Calculated properties

anatase-type TiO$_2$ containing 1 oxygen vacancy and 2 Ti-site Er for every 12 formula units, lowest arrangement found, stress-free, space group P1, the ideal anatase cell's axes a ≤ b by LDA (remark: the same calculation in PBEsol on the r2SCAN+rVV10 structure missed its lab check) -> high-frequency dielectric constant along a 5.94, high-frequency dielectric constant along b 5.46, optical permittivity ε$_∞$ along c 5.42
anatase-phase TiO$_2$ in which 4 Sc and 4 Sb replace Ti atoms in a cell of 8 formula units, lowest arrangement found, stress-free, space group I-4m2, the ideal anatase cell's axes a ≤ b by LDA (remark: the same calculation in PBEsol on the r2SCAN+rVV10 structure missed its lab check) -> high-frequency dielectric constant along a 4.15, high-frequency dielectric constant along b 4.15, optical permittivity ε$_∞$ along c 4.09
4-formula-unit SrTiO$_3$ perovskite supercell with 1 La substituted for Sr and 1 Al for Ti, lowest arrangement found, (111) film at -2% biaxial strain, space group P1, pseudocubic axes a ≤ b ≤ c by r²SCAN+rVV10 (remark: not checked against measurements; for one orientation of the dopants; from finite fields, so perhaps 2-3% low) -> high-frequency dielectric constant along a 5.04, high-frequency dielectric constant along b 5.16, optical permittivity ε$_∞$ along c 5.11
SrTiO$_3$ perovskite with 1 Ca on Ti sites and 1 oxygen vacancy per 8 f.u., lowest arrangement found, stress-free, space group P1, pseudocubic axes a ≤ b ≤ c by PBEsol on r²SCAN+rVV10 geometries (remark: this method missed its lab check) -> high-frequency dielectric constant along a 5.43, high-frequency dielectric constant along b 5.46, optical permittivity ε$_∞$ along c 5.42
SrTiO$_3$–BaTiO$_3$ perovskite superlattice with (111) orientation, 3 and 1 cation planes in turn, stress-free, space group Cm, pseudocubic axes a ≤ b ≤ c by PBEsol on r²SCAN+rVV10 geometries (remark: this method missed its lab check) -> high-frequency dielectric constant along a 6.24, high-frequency dielectric constant along b 6.19, optical permittivity ε$_∞$ along c 6.17
rutile-type TiO$_2$, (100) film clamped to the lattice of WO2, space group C2, the ideal rutile cell's axes by PBEsol on r²SCAN+rVV10 geometries (remark: this method missed its lab check; one mode may be slightly unstable) -> high-frequency dielectric constant along a 6.47, high-frequency dielectric constant along b 6.90, optical permittivity ε$_∞$ along c 8.59
anatase-phase TiO$_2$ in which 1 Ca and 2 Ta replace Ti atoms in a cell of 8 formula units, lowest arrangement found, stress-free, space group P1, the ideal anatase cell's axes a ≤ b by PBEsol on r²SCAN+rVV10 geometries (remark: this method missed its lab check) -> high-frequency dielectric constant along a 5.81, high-frequency dielectric constant along b 5.65, optical permittivity ε$_∞$ along c 5.23
Sn-doped rutile TiO$_2$ (1 Sn replacing Ti in 8 formula units), (101) film clamped to the lattice of RuO2, space group P-1, the ideal rutile cell's axes by PBEsol on r²SCAN+rVV10 geometries (remark: this method missed its lab check; for one orientation of the dopants) -> high-frequency dielectric constant along a 7.10, high-frequency dielectric constant along b 6.88, optical permittivity ε$_∞$ along c 8.07
Sc-substituted rutile TiO$_2$ with interstitial lithium (8-f.u. supercell, 1 Sc_Ti, 1 Li_i), lowest arrangement found, stress-free, space group P1, the ideal rutile cell's axes a ≤ b by GGA-PBEsol (remark: the same calculation in PBEsol on the r2SCAN+rVV10 structure missed its lab check) -> high-frequency dielectric constant along a 6.18, high-frequency dielectric constant along b 6.40, optical permittivity ε$_∞$ along c 7.52
perovskite (SrTiO$_3$)_8 containing 4 substitutional Ba at Sr positions, one quasi-random cell, (001) film clamped to the lattice of SrRuO3, space group P42mc, pseudocubic axes a ≤ b by GGA-PBEsol (remark: the same calculation in PBEsol on the r2SCAN+rVV10 structure missed its lab check; for one orientation of the dopants) -> high-frequency dielectric constant along a 6.33, high-frequency dielectric constant along b 6.33, optical permittivity ε$_∞$ along c 5.70
TiO$_2$ (anatase), (112) film at +1% biaxial strain, space group C2/c, the ideal anatase cell's axes a ≤ b by PBEsol on r²SCAN+rVV10 geometries (remark: this method missed its lab check) -> high-frequency dielectric constant along a 6.88, high-frequency dielectric constant along b 6.88, optical permittivity ε$_∞$ along c 6.31
perovskite-phase KTaO$_3$, (001) film at 0% biaxial strain, space group Pm-3m, pseudocubic axes a ≤ b by PBEsol on r²SCAN+rVV10 geometries (remark: this method missed its lab check) -> high-frequency dielectric constant along a 5.46, high-frequency dielectric constant along b 5.46, optical permittivity ε$_∞$ along c 5.46
perovskite-phase SrSnO$_3$, (110) film at -2% biaxial strain, space group Pnma, pseudocubic axes a ≤ b by GGA-PBEsol (remark: the same calculation in PBEsol on the r2SCAN+rVV10 structure missed its lab check) -> high-frequency dielectric constant along a 4.43, high-frequency dielectric constant along b 4.43, optical permittivity ε$_∞$ along c 4.38
perovskite BaTiO$_3$ (1 V_Ba + 2 H_i, 8-f.u. supercell), lowest arrangement found, stress-free, space group P1, pseudocubic axes a ≤ b ≤ c by PBEsol on r²SCAN+rVV10 geometries (remark: this method missed its lab check) -> high-frequency dielectric constant along a 5.89, high-frequency dielectric constant along b 5.48, optical permittivity ε$_∞$ along c 5.42
rutile TiO$_2$/GeO$_2$ (110) superlattice, 1 and 1 cation planes in turn, stress-free, space group Pmm2, the ideal rutile cell's axes a ≤ b by GGA-PBEsol (remark: the same calculation in PBEsol on the r2SCAN+rVV10 structure missed its lab check) -> high-frequency dielectric constant along a 5.69, high-frequency dielectric constant along b 5.69, optical permittivity ε$_∞$ along c 6.72
4-formula-unit SrTiO$_3$ perovskite supercell with 1 Ga substituted for Ti and 1 F for O, lowest arrangement found, stress-free, space group Pm, pseudocubic axes a ≤ b ≤ c by GGA-PBEsol (remark: the same calculation in PBEsol on the r2SCAN+rVV10 structure missed its lab check) -> high-frequency dielectric constant along a 5.45, high-frequency dielectric constant along b 5.41, optical permittivity ε$_∞$ along c 5.02
Ge-doped rutile TiO$_2$ (3 Ge replacing Ti in 8 formula units), one quasi-random cell, stress-free, space group C2/m, the ideal rutile cell's axes a ≤ b by PBEsol on r²SCAN+rVV10 geometries (remark: this method missed its lab check) -> high-frequency dielectric constant along a 6.06, high-frequency dielectric constant along b 6.06, optical permittivity ε$_∞$ along c 7.07
CaTiO$_3$ perovskite containing 1 calcium vacancy and 1 oxygen vacancy per 8 formula units, lowest arrangement found, stress-free, space group P1, pseudocubic axes a ≤ b ≤ c by PBEsol on r²SCAN+rVV10 geometries (remark: this method missed its lab check; functionals give different space groups) -> high-frequency dielectric constant along a 5.82, high-frequency dielectric constant along b 5.78, optical permittivity ε$_∞$ along c 5.62
perovskite (CaTiO$_3$)_8 containing 7 substitutional Zr at Ti positions, one quasi-random cell, stress-free, space group P-1, pseudocubic axes a ≤ b ≤ c by PBEsol on r²SCAN+rVV10 geometries (remark: this method missed its lab check) -> high-frequency dielectric constant along a 4.80, high-frequency dielectric constant along b 4.87, optical permittivity ε$_∞$ along c 4.89
Hf-doped rutile TiO$_2$ (1 Hf replacing Ti in 8 formula units), stress-free, space group C2/m, the ideal rutile cell's axes a ≤ b by GGA-PBEsol (remark: the same calculation in PBEsol on the r2SCAN+rVV10 structure missed its lab check) -> high-frequency dielectric constant along a 6.69, high-frequency dielectric constant along b 6.69, optical permittivity ε$_∞$ along c 8.05
rutile-type TiO$_2$ with 2 substitutional Al on the Ti sublattice and 1 vacancy on the O sublattice per 16-formula-unit cell, lowest arrangement found, (101) film at -1% biaxial strain, space group P1, the ideal rutile cell's axes by PBEsol on r²SCAN+rVV10 geometries (remark: this method missed its lab check; the rutile cell can't hold a distortion that may lower it; for one orientation of the dopants) -> high-frequency dielectric constant along a 6.29, high-frequency dielectric constant along b 6.27, optical permittivity ε$_∞$ along c 7.66
rutile TiO2 with 4 interstitial H and 1 Ti vacancy in 8 formula units, lowest arrangement found, stress-free, space group P1, the ideal rutile cell's axes a ≤ b by LDA (remark: the same calculation in PBEsol on the r2SCAN+rVV10 structure missed its lab check) -> high-frequency dielectric constant along a 6.34, high-frequency dielectric constant along b 6.34, optical permittivity ε$_∞$ along c 7.15
perovskite-phase PrScO$_3$, stress-free, space group Pnma, pseudocubic axes a ≤ b ≤ c by PBEsol on r²SCAN+rVV10 geometries (remark: this method missed its lab check) -> high-frequency dielectric constant along a 4.85, high-frequency dielectric constant along b 5.07, optical permittivity ε$_∞$ along c 5.07
TiO$_2$ (anatase, 8 f.u.) with La on 2 of the Ti sites and 2 Li in interstitial positions, lowest arrangement found, stress-free, space group P-1, the ideal anatase cell's axes a ≤ b by LDA (remark: the same calculation in PBEsol on the r2SCAN+rVV10 structure missed its lab check; the anatase cell is partly reconstructed) -> high-frequency dielectric constant along a 6.04, high-frequency dielectric constant along b 5.53, optical permittivity ε$_∞$ along c 5.42
perovskite SrTiO3 with 3 Ba for Sr in 4 formula units, lowest arrangement found, (111) film at 0% biaxial strain, space group Pm, pseudocubic axes a ≤ b ≤ c by GGA-PBEsol (remark: the same calculation in PBEsol on the r2SCAN+rVV10 structure missed its lab check; for one orientation of the dopants) -> high-frequency dielectric constant along a 6.11, high-frequency dielectric constant along b 6.01, optical permittivity ε$_∞$ along c 6.01
Zr-substituted anatase TiO$_2$ (1 Zr on Ti sites per 8 formula units), stress-free, space group P-42m, the ideal anatase cell's axes a ≤ b by GGA-PBEsol (remark: the same calculation in PBEsol on the r2SCAN+rVV10 structure missed its lab check) -> high-frequency dielectric constant along a 6.55, high-frequency dielectric constant along b 6.55, optical permittivity ε$_∞$ along c 5.94
cell of 16 MgO formula units in the NaCl structure with 4 Be substituting for Mg, one quasi-random cell, (111) film at -1% biaxial strain, space group P1, pseudocubic axes a ≤ b ≤ c by PBEsol on r²SCAN+rVV10 geometries (remark: this method missed its lab check; for one orientation of the dopants) -> high-frequency dielectric constant along a 3.16, high-frequency dielectric constant along b 3.17, optical permittivity ε$_∞$ along c 3.17
perovskite-phase LaAlO$_3$, (111) film at 0% biaxial strain, space group C2/c, pseudocubic axes a ≤ b ≤ c by PBEsol on r²SCAN+rVV10 geometries (remark: this method missed its lab check; its symmetry isn't settled) -> high-frequency dielectric constant along a 4.78, high-frequency dielectric constant along b 4.82, optical permittivity ε$_∞$ along c 4.82
rock-salt MgO, (001) film clamped to the lattice of VN, space group I4/mmm, pseudocubic axes a ≤ b by PBEsol on r²SCAN+rVV10 geometries (remark: this method missed its lab check) -> high-frequency dielectric constant along a 3.09, high-frequency dielectric constant along b 3.09, optical permittivity ε$_∞$ along c 3.18
Sn-substituted anatase TiO$_2$ (2 Sn on Ti sites per 8 formula units), one quasi-random cell, stress-free, space group C2/m, the ideal anatase cell's axes a ≤ b by LDA (remark: the same calculation in PBEsol on the r2SCAN+rVV10 structure missed its lab check) -> high-frequency dielectric constant along a 6.00, high-frequency dielectric constant along b 5.81, optical permittivity ε$_∞$ along c 5.60
Y/Cl co-substituted anatase TiO$_2$ with 1 Y on the Ti sublattice and 1 Cl on the O sublattice per 8 f.u., lowest arrangement found, stress-free, space group P1, the ideal anatase cell's axes a ≤ b by LDA (remark: the same calculation in PBEsol on the r2SCAN+rVV10 structure missed its lab check; functionals give different space groups) -> high-frequency dielectric constant along a 6.35, high-frequency dielectric constant along b 6.17, optical permittivity ε$_∞$ along c 5.95
Ce-substituted anatase TiO$_2$ (4 Ce on Ti sites per 8 formula units), one quasi-random cell, stress-free, space group P21, the ideal anatase cell's axes a ≤ b by GGA-PBEsol (remark: the same calculation in PBEsol on the r2SCAN+rVV10 structure missed its lab check; the anatase cell is probably only metastable; the anatase cell is partly reconstructed) -> high-frequency dielectric constant along a 5.84, high-frequency dielectric constant along b 5.84, optical permittivity ε$_∞$ along c 6.03